KIBr6 (P1)
functional: r2SCAN+rVV10
enthalpy of formation: -0.5 eV per atom

tetragonal RhIrPt2 (P4/nmm)
functional: r2SCAN
enthalpy of formation: 0.0 eV per atom

C6H10S (C2/c)
functional: r2SCAN+rVV10
enthalpy of formation: 0.0 eV per atom

monoclinic Ca2NiTa2O8 (C2/c)
functional: r2SCAN+U
enthalpy of formation: -3.0 eV per atom

tetragonal Sc3TaPd12 (P4/mmm)
functional: r2SCAN
enthalpy of formation: -0.8 eV per atom

monoclinic Zr2CuAs (P21/m)
functional: r2SCAN
enthalpy of formation: -0.8 eV per atom

C18H48GeSi4 (R3)
functional: r2SCAN+rVV10
enthalpy of formation: -0.2 eV per atom

monoclinic RbAg2F4 (C2/c)
functional: r2SCAN
enthalpy of formation: -1.8 eV per atom

monoclinic C13H12O4 (P21)
functional: r2SCAN+rVV10
enthalpy of formation: -0.3 eV per atom

Li6Pu2O7 (P-1)
functional: r2SCAN+U
enthalpy of formation: -2.6 eV per atom

V6RuRh5 (P2/m)
functional: r2SCAN
enthalpy of formation: -0.4 eV per atom

KTP-type KGa(PO4)F
functional: r2SCAN
enthalpy of formation: -2.6 eV per atom

monoclinic Rb2TiSb2Se6 (C2/m)
functional: r2SCAN+rVV10
enthalpy of formation: -0.9 eV per atom

hexagonal Sr3AsP2 (P-62m)
functional: r2SCAN+rVV10
enthalpy of formation: -1.3 eV per atom

orthorhombic TiMnAs (Pnma)
functional: r2SCAN
enthalpy of formation: -0.8 eV per atom

monoclinic Cu3Se2S (Cc)
functional: r2SCAN
enthalpy of formation: -0.2 eV per atom